Computed values

Crystal  Space group  Case  Functional  Remark  Result
iron nickel silicide FeNiSi4  R-3m  -  DFT (PBE)  -  electronic DOS in a window of about ±0.2 eV centered on the Fermi energy 0.431 states/eV per atom
barium iron sulfide BaFe2S4  I4/m  (100) facet, 3.6 Å thin film  DFT (LDA)  doubtful  electronic DOS in a window of about ±0.2 eV centered on the Fermi energy 1.342 states/eV per atom
Nb4CN2  I4/mmm  -  DFT (PBE)  -  electronic DOS in a window of about ±0.2 eV centered on the Fermi energy 0.474 states/eV per atom
PtTe  R-3m  sheet, 2 layers  DFT (LDA)  -  electronic DOS in a window of about ±0.2 eV centered on the Fermi energy 0.467 states/eV per atom
ruthenium phosphide RuP  -  (100)-oriented film, t ≈ 8 Å, outermost P atoms replaced with Sb  DFT (PBE)  -  electronic DOS in a window of about ±0.2 eV centered on the Fermi energy 0.747 states/eV per atom
cobalt nickel silicide Co2NiSi6  I4/mmm  (100) facet, 7.5 Å thin film  DFT (PBEsol)  -  electronic DOS in a window of about ±0.2 eV centered on the Fermi energy 0.535 states/eV per atom
dhcp Al(10-10) surface  -  12.4 Å thin film  DFT (r2SCAN)  doubtful  electronic DOS in a window of about ±0.2 eV centered on the Fermi energy 0.337 states/eV per atom
LaY intermetallic  R3m  -  DFT (PBEsol)  -  electronic DOS in a window of about ±0.2 eV centered on the Fermi energy 1.518 states/eV per atom
CoCu2 intermetallic  I4/mmm  (001) facet, 11.0 Å thin film  DFT (PBEsol)  -  electronic DOS in a window of about ±0.2 eV centered on the Fermi energy 0.895 states/eV per atom; near-EF spin polarization -62.97 %; largest local magnetic moment (spin contribution) 1.669 μ_B
yttrium boride YB2  -  (11-20)-oriented film, t ≈ 12 Å, outermost Y atoms replaced with Lu  DFT (PBEsol)  -  electronic DOS in a window of about ±0.2 eV centered on the Fermi energy 0.359 states/eV per atom
L12 Au3Ag  Pm-3m  -  optB86b-vdW  -  electronic DOS in a window of about ±0.2 eV centered on the Fermi energy 0.272 states/eV per atom; average band velocity magnitude at EF 10.12 10⁵ m/s
delta′-NbN(10-10) surface  P63/mmc  10.2 Å thin film  DFT (PBE)  -  electronic DOS in a window of about ±0.2 eV centered on the Fermi energy 0.479 states/eV per atom
TiW2 intermetallic  Fmmm  -  r2SCAN+rVV10  -  electronic DOS in a window of about ±0.2 eV centered on the Fermi energy 0.943 states/eV per atom; average band velocity magnitude at EF 4.606 10⁵ m/s
Cu  -  (001)-oriented film, t ≈ 11 Å, outermost Cu atoms replaced with Co  DFT (PBE)  -  electronic DOS in a window of about ±0.2 eV centered on the Fermi energy 0.917 states/eV per atom; near-EF spin polarization -65.42 %; largest local magnetic moment (spin contribution) 1.873 μ_B
Ta2W intermetallic  Fmmm  -  DFT (PBE)  -  electronic DOS in a window of about ±0.2 eV centered on the Fermi energy 0.912 states/eV per atom; average band velocity magnitude at EF 5.669 10⁵ m/s
Hf2VRh intermetallic  P4/mmm  (110) facet, 9.1 Å thin film  DFT (PBEsol)  -  electronic DOS in a window of about ±0.2 eV centered on the Fermi energy 1.060 states/eV per atom
AuAlGa intermetallic  F-43m  (110) facet, 8.5 Å thin film  PBEsol+D3(BJ)  -  electronic DOS in a window of about ±0.2 eV centered on the Fermi energy 0.446 states/eV per atom
Li2ScAg2 intermetallic  C2/m  (110) facet, 10.4 Å thin film  DFT (PBEsol)  -  electronic DOS in a window of about ±0.2 eV centered on the Fermi energy 0.560 states/eV per atom
NiTeSe  P3m1  (11-20) surface, 5.6 Å film  revPBE  -  electronic DOS in a window of about ±0.2 eV centered on the Fermi energy 0.785 states/eV per atom
BiVS2Se2  Pm  two-dimensional crystal, 2L  SCAN  doubtful  electronic DOS in a window of about ±0.2 eV centered on the Fermi energy 0.157 states/eV per atom
MoGeO4(010) surface  Cmmm  13.4 Å thin film  AM05  not the ground state  electronic DOS in a window of about ±0.2 eV centered on the Fermi energy 0.508 states/eV per atom; near-EF spin polarization 22.02 %; largest local magnetic moment (spin contribution) 0.940 μ_B
FePd intermetallic  P63/mmc  (10-10) facet, 6.9 Å thin film  DFT (PBEsol)  -  electronic DOS in a window of about ±0.2 eV centered on the Fermi energy 0.845 states/eV per atom; near-EF spin polarization -64.17 %; largest local magnetic moment (spin contribution) 2.968 μ_B
ScCu2N2Cl(11-20) surface  P-6m2  7.9 Å thin film  AM05  -  electronic DOS in a window of about ±0.2 eV centered on the Fermi energy 0.734 states/eV per atom
B27 TiSi  -  -  revPBE  -  electronic DOS in a window of about ±0.2 eV centered on the Fermi energy 0.311 states/eV per atom
HfTiSe2Te2  Pm  -  rev-vdW-DF2  -  electronic DOS in a window of about ±0.2 eV centered on the Fermi energy 0.337 states/eV per atom
Cu2Al3 intermetallic  P-3m1  (10-10) facet, 10.8 Å thin film  DFT (LDA)  -  electronic DOS in a window of about ±0.2 eV centered on the Fermi energy 0.378 states/eV per atom
eta-TiNi3  P63/mmc  (0001) surface, 18.5 Å film  DFT (r2SCAN)  doubtful  electronic DOS in a window of about ±0.2 eV centered on the Fermi energy 0.265 states/eV per atom
NbW2S6  Cm  -  DFT (LDA)  -  electronic DOS in a window of about ±0.2 eV centered on the Fermi energy 0.342 states/eV per atom
NiAs-type PtSn  P63/mmc  (10-10) surface, 14.3 Å film  DFT (PBE)  -  electronic DOS in a window of about ±0.2 eV centered on the Fermi energy 0.435 states/eV per atom
zirconium titanium nitride ZrTiN2  Pmmn  -  WC  -  electronic DOS in a window of about ±0.2 eV centered on the Fermi energy 0.374 states/eV per atom
Li3Ag intermetallic  Fm-3m  (110) facet, 11.3 Å thin film  AM05  doubtful  electronic DOS in a window of about ±0.2 eV centered on the Fermi energy 0.418 states/eV per atom
LaMnFeGe2  I-4m2  -  DFT (PBE)  -  electronic DOS in a window of about ±0.2 eV centered on the Fermi energy 0.482 states/eV per atom; near-EF spin polarization 16.84 %; largest local magnetic moment (spin contribution) 2.710 μ_B